Calculated properties

Q: What does ωB97M-V//ωB97X-D3(BJ) give for formation of rearranged Ge(CF$_3$)⁺ from GeH(CF$_3$)⁺ by H-atom loss in the gas phase (remark: not checked against measurements)?
A: The reaction energy for dissociation at 0 K is 0.66 eV.

Q: What does HSE06 at r2SCAN's lattice give for antisite C on the Si sublattice paired with a H interstitial defect (C$_{Si}$–H$_{i}$) in 4H-silicon carbide (4H host, defect with charge +1 and Cs point-group symmetry)?
A: The shortest defect bond length d_H-C from a single-k-point calculation in the 96-site supercell is 1.085 Å and the interatomic distance d_C–C from the defect C, averaged over 3 adjacent C atoms (single-k-point calculation, 96-site supercell) is 1.530 Å.

Q: What does LC-ωPBE-D3(BJ)/SMD//B3LYP-D4 give for the transformation of NH$_2$OH plus GeH$_2$(GeH$_3$)$_2$ into GeH$_2$(GeH$_3$)(ONH$_2$) plus GeH$_4$ under aqueous conditions (1 molar in pure water, molecules treated as undissociated, explicit solvent omitted) (remark: checked against only a few measurements)?
A: The ΔG of reaction (25 °C) is 20.1 kJ/mol.

Task: estimate the r2SCAN+rVV10//rev-vdW-DF2 result for the reaction BH2OC(CH3)(CHC(CH3)(O))* → BHOC(CH3)(CHC(CH3)(O))* + H* on Mo(110) (remark: the same calculation in rev-vdW-DF2 missed its lab check).
Answer: energy barrier for the surface reaction from the adsorbed initial state 0.37 eV and energy of the activated complex relative to the reactant in the gas phase -3.48 eV

Task: estimate the RPBE result for the junction of (001)-oriented rock-salt TiC with (111)-oriented face-centered cubic iridium (stacking from bottom to top, 11:16 coincidence cell, strain ≤ 1%, close-packed rows rotated by 4° from one crystal to the next) (remark: the same calculation in r2SCAN missed its lab check; an idealized interface).
Answer: work of adhesion per unit area for iridium atop TiC 2.31 J/m²

Task: estimate the B3LYP-D4/C-PCM result for the intermediate in the aqueous cleavage of the Ge-O bond of GeH3-OH by HCl (3 further explicit waters, etchant at 1 mol/L, its parts already together, associative path; at this point: adduct).
Answer: distance between the central Ge and the leaving O 2.321 Å, length of the new Ge-Cl bond 2.381 Å and angle between the newly formed bond and the leaving-group bond 177 deg

Task: estimate the B3LYP-D4/C-PCM result for the third intermediate in the aqueous cleavage of the Si-N bond of Si(NH2)2F-NHSiH3 (a cluster model of silicon nitride) by F⁻ (4 further explicit waters, etchant at 1 mol/L, associative path; at this point: adduct).
Answer: distance between the central Si and the leaving N 1.850 Å, length of the new Si-O bond 1.777 Å and angle between the newly formed bond and the leaving-group bond 174 deg

Q: What does optB88-vdW//r2SCAN+rVV10 give for the reaction [C2H3O2]* + Hf(OtBu)4 → OtBu* + [C2H3O2]Hf(OtBu)3* (Hf(OtBu)4 = tetrakis(tert-butoxo)hafnium) at a full inhibitor layer of acetic acid (bound by AcOH → C2H3O2* + ½ H2; 7.4 per nm²) on clean tungsten (110) surface (1.48 nm² surface unit cell) (remark: not checked against measurements; a surface atom is drawn up, over an unknown barrier; from a constrained structure, not a true saddle)?
A: The transition-state energy referenced to the reactants at infinite separation is 7.20 eV and the E$_a$ from the adsorbed state is 8.22 eV.